- RbAgHgTe2 (C2/m), (100) facet, d_slab = 6.9 Å: HSE06 (remark: doubtful: it includes the strain energy of another functional's geometry) surface energy γ 0.1 J m⁻²
- LaTiAlGe2 (I-4m2), (100) facet, d_slab = 4.1 Å: r²SCAN average nearest-neighbor distance 2.646 Å, slab thickness between the outermost nuclei 3.931 Å, minimum distance between any two atoms 2.513 Å
- ordered PbS0.2Te0.2Se0.6 (Imm2): r²SCAN mean atomic volume 30 Å³ per atom
- inverse Heusler Fe2CoGe, point defect Ru_Ge, 1 out of 8: EV93 (remark: doubtful) total spin moment per cell 44.76 μB
- Ta4NbAu (Amm2): optB88-vdW calculated energy gap 0.0 eV
- Ti3V2CN4 (I4mm), neutral point defect Vac_V (next to 6 N), 50-atom supercell, referenced to the pure elements: HSE06 (remark: doubtful: it includes the strain energy of another functional's geometry) E_f 1.2 eV
- La2Ni4AuSb3 (P-4m2), neutral Sb interstitial, 30-atom cell: r2SCAN+rVV10 density of states within about 0.4 eV of the Fermi energy 0.503 states/eV per atom
- CsSnBi (P63mc), (11-20) facet, d_slab = 9.2 Å: HSEsol electron affinity χ 2.8 eV